Calculated properties

crystal & system & method & remark & result \\
\hline
N vacancy near the Si3N4/polar-Al0.25Ga0.75N interfaces & 4.0 Å into the amorphous Si3N4 from interface 2, the N face, (000-1), of Al0.25Ga0.75N against Si3N4, at a site bonded to 3 Si & hybrid DFT (HSE06) & one site in one model; not converged with the cell's size; this method missed its lab check & defect transition level (+3/+1) above EV of Al0.25Ga0.75N 2.00 eV; trap depth below the Al0.25Ga0.75N conduction band edge, +3/+1 transition 1.72 eV; trap energy ET − EV for the +3/+1 transition, with respect to the a-Si3N4 valence band 1.35 eV; (+3/+1) charge transition level below the CBM of amorphous Si3N4 3.09 eV \\
an N vacancy near the interface of Al2O3 on Al0.25Ga0.75N(0001) & 4.0 Å into the Al0.25Ga0.75N from interface 1, the Ga face, (0001), of Al0.25Ga0.75N against Al2O3, at a site bonded to 2 Al + 2 Ga & hybrid DFT (HSE06) & one site in one model; a metastable level; this method missed its lab check & defect transition level (+3/+2) above EV of Al0.25Ga0.75N 0.62 eV; trap depth below the Al0.25Ga0.75N conduction band edge, +3/+2 transition 3.10 eV; trap energy ET − EV for the +3/+2 transition, with respect to the a-Al2O3 valence band 0.83 eV; (+3/+2) charge transition level below the CBM of amorphous Al2O3 4.61 eV; defect transition level (+2/+1) above EV of Al0.25Ga0.75N 0.60 eV; trap depth below the Al0.25Ga0.75N conduction band edge, +2/+1 transition 3.12 eV \\